DFT results

Formula	Space group	Case	Theory	Remark	Result
Ca2In8Sn	Cmmm	Ga substituting for In (site 3 of 3), 1 in 24	r²SCAN+SOC	-	mean density of states in a window of roughly ±0.4 eV centred on E<sub>F</sub> 0.458 states/eV per atom
rhombohedral ScPt<sub>4</sub>Al<sub>3</sub>	R-3m, #166	neutral Pt-on-Sc antisite defect, 32 atoms per supercell	DFT-r2SCAN	-	mean density of states in a window of roughly ±0.4 eV centred on E<sub>F</sub> 0.295 states/eV per atom
HfTiNbN3	P3m1	B substituting for N (next to 3 Hf and 3 Nb), 1 in 27	DFT-HSE06	doubtful: the result may have an error that comes from the set-up or the analysis	mean density of states in a window of roughly ±0.4 eV centred on E<sub>F</sub> 0.274 states/eV per atom
monoclinic Pt<sub>5</sub>PdAg<sub>2</sub>	C2/m, #12	neutral Pd-on-Ag antisite defect, 32 atoms per supercell	DFT-PBEsol	-	mean density of states in a window of roughly ±0.4 eV centred on E<sub>F</sub> 1.235 states/eV per atom
tetragonal TaMo<sub>2</sub>	I4/mmm, #139	Pb on the Mo site, 1 of 18 replaced	DFT-PBEsol	-	mean density of states in a window of roughly ±0.4 eV centred on E<sub>F</sub> 0.590 states/eV per atom
Hf2S	P63/mmc	-	WC	-	mean density of states in a window of roughly ±0.4 eV centred on E<sub>F</sub> 0.465 states/eV per atom
HfTa3V4C8	Pm	-	DFT-HSE06	-	mean density of states in a window of roughly ±0.4 eV centred on E<sub>F</sub> 0.318 states/eV per atom
orthorhombic Y<sub>2</sub>Pd<sub>4</sub>InGe<sub>3</sub>	C222, #21	Ta on the Y site, 1 of 6 replaced	DFT-r2SCAN	-	mean density of states in a window of roughly ±0.4 eV centred on E<sub>F</sub> 0.505 states/eV per atom
rhombohedral Bi<sub>3</sub>Se<sub>4</sub>	R-3m, #166	Sn on the Bi site (site 2 of 2), 1 of 12 replaced	r²SCAN+D3(BJ)	-	mean density of states in a window of roughly ±0.4 eV centred on E<sub>F</sub> 0.318 states/eV per atom
orthorhombic Sc<sub>4</sub>HfN<sub>5</sub>	Immm, #71	B on the N site (site 3 of 3), x_B = 10%	DFT-PBEsol	-	mean density of states in a window of roughly ±0.4 eV centred on E<sub>F</sub> 0.220 states/eV per atom
hexagonal Nb<sub>2</sub>Mo<sub>3</sub>N<sub>5</sub>	P-6m2, #187	C on the N site (site 3 of 3), 1 of 20 replaced	DFT-HSE06	-	mean density of states in a window of roughly ±0.4 eV centred on E<sub>F</sub> 0.347 states/eV per atom
TiNiGe	P-62m	-	DFT-PBEsol	-	mean density of states in a window of roughly ±0.4 eV centred on E<sub>F</sub> 0.705 states/eV per atom; shear modulus (VRH average) 86.77 GPa; VRH-averaged elastic modulus E 223.5 GPa; elastic stiffness coefficient c<sub>11</sub> 272.5 GPa; elastic stiffness coefficient c<sub>12</sub> 118.4 GPa; elastic stiffness coefficient c<sub>13</sub> 134.1 GPa
A15 Nb3Al	Pm-3n	-	WC	-	mean density of states in a window of roughly ±0.4 eV centred on E<sub>F</sub> 1.281 states/eV per atom
rhombohedral Mg<sub>5</sub>ZnSc<sub>3</sub>As<sub>6</sub>	R3, #146	-	HISS	-	mean density of states in a window of roughly ±0.4 eV centred on E<sub>F</sub> 0.284 states/eV per atom
rhombohedral AgCu<sub>8</sub>Se<sub>6</sub>	R-3, #148	neutral Cu self-interstitial, 30 atoms per supercell	DFT-HSE06	-	mean density of states in a window of roughly ±0.4 eV centred on E<sub>F</sub> 0.371 states/eV per atom
SnSi3C	Cm	-	DFT-PBEsol	-	mean density of states in a window of roughly ±0.4 eV centred on E<sub>F</sub> 0.179 states/eV per atom
tetragonal Co<sub>3</sub>Pt	I4/mmm, #139	neutral Co vacancy (site 3 of 3), 32 atoms per supercell	DFT-PBEsol	doubtful: it relaxed to a cell whose proportions differ from the given one's by over 8%	mean density of states in a window of roughly ±0.4 eV centred on E<sub>F</sub> 1.172 states/eV per atom; near-E<sub>F</sub> spin polarization -58.71 %; total magnetization of the cell 42.95 Bohr magnetons; maximum local spin moment 1.886 Bohr magnetons
orthorhombic La<sub>2</sub>Pt<sub>4</sub>InSi<sub>3</sub>	C222, #21	Ge on the Si site (4-fold site), 1 of 9 replaced	HISS	-	mean density of states in a window of roughly ±0.4 eV centred on E<sub>F</sub> 0.368 states/eV per atom
tetragonal MoPd<sub>9</sub>Ag<sub>2</sub>	P4/mmm, #123	Cd on the Ag site, 1 of 4 replaced	vdW-DF-C09	-	mean density of states in a window of roughly ±0.4 eV centred on E<sub>F</sub> 0.970 states/eV per atom
tetragonal ScIrSn	P4/nmm, #129	Ti on the Sc site, 1 of 8 replaced	DFT-r2SCAN	doubtful: the average over energy may be far from the value at the Fermi level itself, and can even change the other way	mean density of states in a window of roughly ±0.4 eV centred on E<sub>F</sub> 0.420 states/eV per atom
rhombohedral Nb<sub>6</sub>Al<sub>7</sub>	R-3m, #166	Hg on the Al site (6-fold site), 1 of 28 replaced	HSE03	-	mean density of states in a window of roughly ±0.4 eV centred on E<sub>F</sub> 0.498 states/eV per atom
tetragonal Ca<sub>3</sub>Y	P4/nmm, #129	-	DFT-PBEsol	-	mean density of states in a window of roughly ±0.4 eV centred on E<sub>F</sub> 1.271 states/eV per atom
monoclinic ordered Sn<sub>0.25</sub>Si<sub>0.75</sub>	Pm, #6	neutral Si vacancy (site 9 of 9), 24 atoms per supercell	HSE12s	-	mean density of states in a window of roughly ±0.4 eV centred on E<sub>F</sub> 0.139 states/eV per atom
trigonal Zr<sub>3</sub>Ti<sub>3</sub>CoSe<sub>2</sub>	P31m, #157	neutral Se vacancy, 27 atoms per supercell	SG4	-	mean density of states in a window of roughly ±0.4 eV centred on E<sub>F</sub> 1.001 states/eV per atom
orthorhombic VCr<sub>2</sub>AlB<sub>4</sub>	Pmmm, #47	neutral Al vacancy, 32 atoms per supercell	DFT-PBEsol	-	mean density of states in a window of roughly ±0.4 eV centred on E<sub>F</sub> 0.500 states/eV per atom
cubic Mn<sub>4</sub>CuS<sub>8</sub>	F-43m, #216	-	WC	not the ground state	mean density of states in a window of roughly ±0.4 eV centred on E<sub>F</sub> 0.492 states/eV per atom; near-E<sub>F</sub> spin polarization -30.72 %; maximum local spin moment 2.930 Bohr magnetons
monoclinic MnNiSe<sub>4</sub>	C2/m, #12	-	GAM	-	mean density of states in a window of roughly ±0.4 eV centred on E<sub>F</sub> 0.508 states/eV per atom; near-E<sub>F</sub> spin polarization 4.97 %; maximum local spin moment 3.333 Bohr magnetons
GeSi13C2	Cm	In substituting for Si (site 1 of 10), 1 in 26	DFT-HSE06	-	mean density of states in a window of roughly ±0.4 eV centred on E<sub>F</sub> 0.080 states/eV per atom
trigonal Nb<sub>3</sub>WSi<sub>2</sub>C<sub>6</sub>	P3m1, #156	neutral Si vacancy (site 1 of 2), 36 atoms per supercell	DFT-r2SCAN	-	mean density of states in a window of roughly ±0.4 eV centred on E<sub>F</sub> 0.419 states/eV per atom
Hf2TiVN4	R-3m	O substituting for N (next to 3 Hf and 3 V), 25% O	DFT-HSE06	-	mean density of states in a window of roughly ±0.4 eV centred on E<sub>F</sub> 0.202 states/eV per atom; near-E<sub>F</sub> spin polarization -19.22 %; total magnetization of the cell 2.667 Bohr magnetons; maximum local spin moment 2.196 Bohr magnetons
Ti3ZnCN	P-3m1	-	DFT-HSE06	-	mean density of states in a window of roughly ±0.4 eV centred on E<sub>F</sub> 0.311 states/eV per atom
orthorhombic SrAu<sub>3</sub>In<sub>3</sub>	Pmmn, #59	neutral B interstitial, 28 atoms per supercell	SCAN+rVV10	-	mean density of states in a window of roughly ±0.4 eV centred on E<sub>F</sub> 0.322 states/eV per atom